Computed values

| Compound | Symmetry | Method | Remark | Mixing energy relative to Sn4GeC3 and Zr4GeC3 in the P-43m structure [meV per atom] |
|---|---|---|---|---|
| C3GeSn2Zr2 | Cmm2 | DFT-PBE | doubtful: the cell and its end members may not have kept one structure | 46.29 |